Compound & Space group & System & Functional & Remark & Result \\
\hline
Mn5Al8 & #160 & As atom occupying an Al lattice site (next to 9 Al and 3 Mn), 1/16 substitution & PBEsol+DMFT & - & largest lasting moment of a d shell in the paramagnet 0.778 μB; largest instantaneous moment of a d shell 2.105 μB \\
IrCo2Ga & #216 & Mn atom occupying a Co lattice site (next to 4 Co and 4 Ir), doped with 6.25% manganese & PBEsol+DMFT & - & largest lasting moment of a d shell in the paramagnet 3.488 μB; largest instantaneous moment of a d shell 3.671 μB \\
VCuAl & #107 & neutral antisite vanadium on the Al sublattice, simulation box of 27 atoms & PBEsol+DMFT & - & largest lasting moment of a d shell in the paramagnet 0.648 μB; largest instantaneous moment of a d shell 1.981 μB \\
Sr2Ti2Bi2OF2 & Fmmm & - & PBEsol+DMFT & - & largest lasting moment of a d shell in the paramagnet 0.312 μB; largest instantaneous moment of a d shell 1.520 μB \\
Co2Ni & I41/amd & - & PBEsol+DMFT & - & largest lasting moment of a d shell in the paramagnet 1.025 μB; largest instantaneous moment of a d shell 1.679 μB; mass enhancement of the quasiparticles 2.620 \\
Zr2Ir3Ni3 & #47 & - & PBEsol+DMFT & - & largest lasting moment of a d shell in the paramagnet 0.147 μB; largest instantaneous moment of a d shell 1.043 μB \\
Co2B & #140 & P atom occupying a B lattice site, 1/8 substitution & PBEsol+DMFT & - & largest lasting moment of a d shell in the paramagnet 0.484 μB; largest instantaneous moment of a d shell 1.501 μB \\
La2MnPt3As4 & #115 & neutral vacant La site, simulation box of 30 atoms & PBEsol+DMFT & not the ground state & largest lasting moment of a d shell in the paramagnet 3.550 μB; largest instantaneous moment of a d shell 3.693 μB \\